* Mg2AsI (space group R3m): PBE elastic stiffness c33 12.57 GPa, elastic stiffness c44 4.01 GPa, ν (Hill average) 0.294, polycrystalline longitudinal sound velocity 2.929 km/s, v_t (polycrystal) 1.583 km/s, Debye characteristic temperature from elastic data 163.7 K
* InGaSTe (space group Pmn21), -3% uniaxial strain along [100]: PBEsol atomic volume 24.9 A^3/atom
* Pb2TiHfO6 (space group P4/mmm): HSEsol calculated direct band gap 2.807 eV
* NiSnN₂ (space group P3m1): PET-OMat-S (machine-learned potential) atomic volume 13.1 A^3/atom